DFT results

At the PBE0-D3(BJ) level, the gas-phase reaction CH2CCHC(CH2)OH → CH2CCCCH2 + H2O (remark: the same calculation in ωB97M-V missed its lab check on main-group barriers) shows an activation enthalpy of an individual reaction step at 298 K of 315.7 kJ/mol and a transition-state entropy relative to reactants at 298 K and 1 bar, one step of 12 J/(mol K). According to vdW-DF2, NH2 adsorbed at the bare (001) face of β-Mo2N (adsorbed as the whole molecule, 0.69 per square nanometre) (remark: the same calculation in r2SCAN+rVV10 missed its lab check; the surface is metastable, as it has a lower form) has an adsorption energy E_ads (negative = exothermic) of -3.17 eV. At the ωB97M-V//ωB97X-D3(BJ) level, the Si(CH3)3(OCH3)···HOSiH2OSiH2OH reactant complex on the gas-phase pathway to Si(CH3)3(OSiH2OSiH2OH) + CH3OH (singlet; path: proton relay through the neighboring OH; second reactant: a molecular model of a pair of neighbouring silanols; surface modeled: silica) (remark: not checked against measurements) shows a relative enthalpy at 298 K (vs. separated reactants) of -47.0 kJ/mol. According to r²SCAN+rVV10, cation-codoped polar orthorhombic Hf0.5Zr0.5O2 containing In (6.25% of cation sites) and Ta (6.25% of cation sites) (zero external stress, single Hf14Zr14In2Ta2O64 SQS cell, concerted ferroelectric switching by O migration across the cation layers via Pbcm) has an average anion displacement relative to the cations of 0.695 Å and an effective charge per anion over the polarisation reversal path of -2.03 e. According to PW6B95-D3(BJ)//ωB97X-D3(BJ), the pre-reaction complex for Mo(CO)5 + Si(OH)(OSiH3)3 → MoH(OSi(OSiH3)3)(CO)5 in the gas phase (singlet; second reactant: a molecular model of a lone silanol; surface modeled: silica) (remark: not checked against measurements) has a relative enthalpy at 298 K (vs. separated reactants) of -96.7 kJ/mol. At the harmonic transition-state theory on r²SCAN+rVV10//rev-vdW-DF2 level, the reaction Cu(iPr-amd)* → Cu* + iPr-amd* on Al-terminated θ-CuAl2(001) precovered with 6.6 CH3 per nm² (1.83 nm² cell, iPr-amd: N,N'-diisopropylacetamidinate) (remark: the same calculation in rev-vdW-DF2 missed its lab check on clean surfaces' barriers; the surface itself rearranges; the layer rearranges into a higher form than its reference, and a lower one may exist; may be too fast, as any rise to the separated fragments isn't counted) shows a log₁₀ of the forward rate constant k_f (s⁻¹) at 200 °C of -1.4, a log₁₀ of the forward rate constant k_f (s⁻¹) at 300 °C of 1.1, a log₁₀ of the forward rate constant k_f (s⁻¹) at 400 °C of 2.8 and a log₁₀ of the reaction probability per gas-surface collision at 300 °C, without blocking by the layer of 0.0. According to LAK + Landauer transport, the Al-terminated θ-CuAl2(110) / 7 atomic planes of Ti-terminated rock-salt TiN(111) / Al-terminated θ-CuAl2(110) junction (layers named in order from the bottom, domain matching 7:19:7 in surface cells, strain within 1.8%, close-packed rows offset in azimuth by 10° then 10° relative to the preceding layer) (remark: the same calculation in r2SCAN missed its lab check on sharp joins of pure metals; an idealized interface; may not be converged) has a specific resistance of 5.04 fΩ m², a mean probability of electron backscattering at the interface of 81.7 % and a Landauer conductance per unit cross-sectional area of 0.1622 ×10¹⁵ S/m². At the r²SCAN+rVV10 level, wurtzite AlN with Zn on 8.33% of the cation sites and Si on 8.33% of the cation sites ((0001) film at +3% biaxial strain, one quasi-random Al40Zn4Si4N48 cell, uniform polarization reversal through the layered hexagonal structure) shows an average anion displacement relative to the cations of 1.087 Å and an effective charge per anion over the polarisation reversal path of -3.05 e. At the GGA-PBEsol level, intermetallic Pd2In3 (P-3m1, No. 164) (DFT-r2SCAN optimised crystal structure) shows a ballistic conductance per unit area across the (0001) plane of 0.419 ×10¹⁵ S/m², a ballistic conductance per unit area across the (10-10) plane of 0.542 ×10¹⁵ S/m², a ballistic conductance per unit area across the (11-20) plane of 0.528 ×10¹⁵ S/m² and a ballistic conductance per unit area across the (10-11) plane of 0.520 ×10¹⁵ S/m². According to r²SCAN, a substitutional Co impurity at the Si site (Co_{Si}) in 4H-SiC (at a hexagonal (h) Si lattice site, total spin moment 0 μB in the +1 charge state and 1 μB in the 0 charge state) (remark: such barriers missed their lab check, and real ones can be far lower) has a Marcus activation energy for electron capture by the defect in charge state +1 of 1.84 eV, a classical hole-capture energy barrier from the crossing of the configuration-coordinate curves, initial charge 0 of 0.22 eV and a Marcus barrier for hole capture in charge state 0 of 0.18 eV. According to scalar-relativistic PBE0, an isolated pair of neutral H and Cu atoms (lowest electronic state found, classical scattering by the repulsive part of the potential, by centre-of-mass energy) (remark: not checked against measurements) has a momentum-transfer cross section at 100 eV of 0.712 Å², a momentum-transfer cross section at 300 eV of 0.340 Å², a momentum-transfer cross section at 1000 eV of 0.125 Å² and a momentum-transfer cross section at 3000 eV of 0.0379 Å². At the scalar-relativistic PBE0 level, an isolated neutral H–V atom pair (most stable electronic state found, E = 0 for the dissociated atoms) (remark: not checked against measurements) shows an interaction energy at a separation of 1.2 Å of -0.255 eV and an interaction energy at a separation of 1.3 Å of -1.306 eV.